Simulation summary

Q: What does r²SCAN give for a neutral Mg_{i} center in Mg3RuRh2Sn3 (space group P-62m, No. 189) (vs. pure elements, 27 atoms/cell)?
A: The formation energy is 1.5 eV.

Q: What does r²SCAN give for Sc substituting for Nb in Zr2Nb3Fe (space group R-3m) (16.7% Sc)?
A: The lattice constant a is 5.688 Å, the lattice constant c is 12.00 Å, the mean distance from the doped site to its 12 nearest neighbours is 2.974 Å and the change in volume per atom is 1.098 %.

Task: estimate the r²SCAN+SOC result for Hf8Sn (space group I4/mmm, No. 139).
Answer: density of states within about 0.2 eV of the Fermi level 0.936 states/eV per atom

Q: What does r²SCAN give for a neutral O vacancy (next to 3 In and 1 Zn) in Zn2In3AlO8 (space group R-3m) (28-atom cell, from the pure elements)?
A: The formation energy is 4.4 eV.

Q: What does PBEsol+DMFT give for the Zr2VSi2(100) surface (space group P4/mbm, No. 127) (film 13.3 angstroms in thickness)?
A: The largest lasting moment of a d shell in the paramagnet is 2.241 μB and the largest instantaneous moment of a d shell is 2.772 μB.

Q: What does PET-OMat-S (machine-learned potential) give for the (110) surface of MnNi2Ga3 (space group P4/mmm) (5.8 Å film)?
A: The surface energy is 1.2 J/m2.

Q: What does r²SCAN give for Ga2Al2P3Sb (space group P3m1, No. 156)?
A: The theoretical gap between filled and empty levels is 0.189 eV.

Q: What does rVV10 give for ZrMoS2Te2 (space group Cm, No. 8) (remark: without LO-TO splitting)?
A: The highest zone-center phonon frequency is 329 cm-1.

Task: estimate the r²SCAN result for a neutral V_{As} center (site 3 of 4) in a sheet of SiAs2 (48 atoms/cell).
Answer: ionization energy 5.5 eV

Task: estimate the CAM-B3LYP result for Mg2Ac4Ni2O11N (space group Pm, No. 6) (dopants far apart) (remark: doubtful: it includes the strain energy of another functional's geometry).
Answer: interaction energy of the pair (negative for attraction) -2.018 eV

Task: estimate the r²SCAN result for the Nb2W6Mo3(110) surface (space group C2/m, No. 12) (film 8.8 angstroms in thickness).
Answer: density of states within about 0.2 eV of the Fermi level 0.776 states/eV per atom

Task: estimate the r²SCAN result for the (10-10) surface of BaPd2Au (space group R-3m) (8.0 Å film).
Answer: density of states within about 0.2 eV of the Fermi level 0.436 states/eV per atom

Task: estimate the GGA-PBEsol result for Ta2SnO6 (space group C2/m).
Answer: theoretical band gap 2.1 eV

Task: estimate the GGA-PBEsol result for a (110) thin film of TaPt5 (thickness ≈ 14 Å, indexed as {311} in the underlying cubic cell, Pd substituted for the outermost Pt).
Answer: work function 4.9 eV

Task: estimate the r²SCAN result for the (110) surface of Nb5WMn4 (space group P4/mmm) (8.7 Å film).
Answer: density of states within about 0.2 eV of the Fermi level 0.756 states/eV per atom, spin polarisation near the Fermi level -9.51 % and largest spin moment on one atom 3.253 μB

Q: What does MACE-MPA-0 (machine-learned potential) give for Ti substituting for Zr in ZrS (space group P4/nmm) (1 in 16)?
A: The substitution energy is 0.4 eV.

Task: estimate the DFT-LDA result for BaSrTa2N2O4 (space group Cm, No. 8) (remark: doubtful: it includes the strain energy of another functional's geometry).
Answer: formation energy -2.7 eV/atom

Task: estimate the GGA-PBEsol result for an In_{Ag} center (site 2 of 3) in Pd3Ag5 (space group Cmmm, No. 65) (substitution level 1/20).
Answer: density of states within about 0.4 eV of the Fermi level 0.386 states/eV per atom

Task: estimate the HSE result for an In_{Cd} center (site 2 of 4) in Cd4Zn2S3Te3 (space group P3m1, No. 156) (substitution level 1/12) (remark: doubtful).
Answer: net spin moment of the cell 0.500 μB and largest spin moment on one atom 0.161 μB

Q: What does HSE give for LiPF6 (space group Fm-3m, No. 225)?
A: The theoretical band gap is 10.4 eV.

Task: estimate the rSCAN result for Cs3CdBr5 (space group I4/mcm, No. 140).
Answer: theoretical widest gap near the Fermi level 3.642 eV and theoretical gap between filled and empty levels 3.642 eV

Q: What does r²SCAN give for a F_{O} center (next to 2 Ru) in Ba2TaRuO6 (space group Cmmm, No. 65) (substitution level 1/18)?
A: The substitution energy is -0.7 eV.

Q: What does N12 give for a Sc_{Ti} center in Zr2TiGa2 (space group C2/m, No. 12) (substitution level 1/7)?
A: The density of states within about 0.4 eV of the Fermi level is 0.945 states/eV per atom.

Task: estimate the HSE result for an I_{Br} center (site 1 of 8) in RbBr4 (space group P1, No. 1) (substitution level 1/24).
Answer: substitution energy 0.2 eV

Q: What does MACE-MPA-0 (machine-learned potential) give for La2Zn2SiGe (space group C2221)?
A: The transverse speed of sound in a polycrystal is 2.805 km/s and the elastic Debye temperature is 324.9 K.

Task: estimate the TPSS result for SrCa2WN4 (space group Pmn21, No. 31).
Answer: theoretical widest gap near the Fermi level 2.784 eV and theoretical gap between filled and empty levels 2.784 eV

Task: estimate the PET-OMat-S (machine-learned potential) result for Ru2TaNbC3 (space group P-1, No. 2).
Answer: transverse speed of sound in a polycrystal 3.252 km/s and elastic Debye temperature 469.0 K

Task: estimate the HSE03+SOC result for a sheet of GeTe (space group P3m1) (1 layer).
Answer: theoretical band gap 1.9 eV
Experiment gives bulk GeTe (R3m) an optical gap of 0.8 eV (crystalline, approximate absorption edge, probably Burstein-shifted above the true gap).

Task: estimate the HSE result for a Cd_{In} center (site 2 of 4) in In4Au3SnBi (space group P3m1, No. 156) (substitution level 1/16).
Answer: substitution energy 0.0 eV

Q: What does WC give for the Y2ScZn(110) surface (space group P4mm, No. 99) (film 9.7 angstroms in thickness) (remark: doubtful: it includes the strain energy of another functional's geometry)?
A: The surface energy is 1.2 J/m2.

Task: estimate the vdW-DF2 result for CoPtNi3Cu2Al7 (space group Amm2) (remark: doubtful: it includes the strain energy of another functional's geometry).
Answer: formation energy -0.5 eV/atom

Task: estimate the DFT-LDA result for a Cu_{Zn} center in Ca2ZnN2 (space group I4/mmm, No. 139) (substitution level 1/5) (remark: doubtful: it includes the strain energy of another functional's geometry).
Answer: substitution energy 0.7 eV